Simulation summary

Task: estimate the LDA result for Be-Hf co-doped h-BN-like AlN (16.7% Be, 16.7% Hf of cation sites), constrained to be planar (unstressed, disorder represented by a single Al$_{32}$Be$_8$Hf$_8$N$_{48}$ quasirandom cell) (remark: not checked against measurements).
Answer: a 3.292 Å and lattice constant c 4.262 Å

Task: estimate the r²SCAN result for wurtzite GaN doped with 41.7% Sc on the cation sites ((0001) film, ε$_{xx}$ = ε$_{yy}$ = -2%, single SQS cell (Ga$_{28}$Sc$_{20}$N$_{48}$)) (remark: not checked against measurements).
Answer: a 3.271 Å and lattice constant c 5.321 Å

Q: What does r²SCAN give for wurtzite Al$_{0.67}$Sc$_{0.33}$N doped with 4.17% Y on the cation sites (unstressed, disorder represented by a single Al$_{30}$Sc$_{16}$Y$_2$N$_{48}$ quasirandom cell) (remark: not checked against measurements)?
A: The a is 3.297 Å and the lattice constant c is 5.023 Å.

Task: estimate the GGA-PBEsol result for Ca-Zr co-doped h-BN-like AlN (25% Ca, 25% Zr of cation sites), constrained to be planar (unstressed, disorder represented by a single Al$_{24}$Ca$_{12}$Zr$_{12}$N$_{48}$ quasirandom cell) (remark: not checked against measurements).
Answer: a 3.587 Å and lattice constant c 4.492 Å

Task: estimate the GGA-PBEsol result for Ca/V co-doped rocksalt AlN with 8.33% Ca and 4.17% V on the cation sites (unstressed, disorder represented by a single Al$_{42}$Ca$_4$V$_2$N$_{48}$ quasirandom cell) (remark: not checked against measurements).
Answer: a 4.129 Å

Task: estimate the r2SCAN+rVV10 result for rs-AlN doped with 6.25 cat.% Zn and compensated by V_N on 2.08% of the N sites (unstressed, disorder represented by a single Al$_{45}$Zn$_3$N$_{47}$ quasirandom cell) (remark: not checked against measurements).
Answer: a 4.054 Å

Task: estimate the GGA-PBEsol result for RP Sr$_2$TiO$_4$ ((001) film at -3% biaxial strain, space group Cmce, the ideal Ruddlesden-Popper cell's axes a ≤ b) (remark: not checked against measurements).
Answer: lattice constant a 3.756 Å, unit-cell dimension b 3.756 Å, lattice parameter c 12.846 Å, volume per formula unit 90.60 Å^3 and mean interoctahedral B–X–B bond angle 166.9 deg

Q: What does LDA give for Y-substituted GaN in the layered hexagonal phase, kept flat, with Y at 16.7% cation-site occupancy (in-plane lattice fixed to that of wurtzite (0001) at 0% biaxial strain, one Ga$_{40}$Y$_8$N$_{48}$ special quasirandom structure) (remark: not checked against measurements)?
A: The a is 3.257 Å and the lattice constant c is 5.064 Å.

Q: What does r²SCAN give for wurtzite Al0.67Sc0.33N with Y on 2.08% of the cation sites (stress-free, one quasi-random Al31Sc16YN48 cell) (remark: not checked against measurements)?
A: The a is 3.279 Å and the lattice constant c is 5.020 Å.

Q: What does GGA-PBEsol give for anatase TiO2 ((001) film at -0.5% biaxial strain, space group I41/amd, the ideal anatase cell's axes a ≤ b) (remark: not checked against measurements)?
A: The lattice constant a is 3.751 Å, the unit-cell dimension b is 3.751 Å, the lattice parameter c is 9.628 Å and the volume per formula unit is 33.86 Å^3.

Q: What does LDA give for Ruddlesden-Popper Sr3Zr2O7 ((001) film at +2% biaxial strain, space group Cmc21, the ideal Ruddlesden-Popper cell's axes a ≤ b) (remark: not checked against measurements)?
A: The lattice constant a is 4.149 Å, the unit-cell dimension b is 4.149 Å, the lattice parameter c is 20.217 Å, the volume per formula unit is 174.02 Å^3 and the mean interoctahedral B–X–B bond angle is 157.3 deg.

Q: What does LDA give for wurtzite GaN doped with 8.33% Gd on the cation sites ((0001) film, ε$_{xx}$ = ε$_{yy}$ = +3%, single SQS cell (Ga$_{44}$Gd$_4$N$_{48}$)) (remark: not checked against measurements)?
A: The a is 3.305 Å and the lattice constant c is 5.082 Å.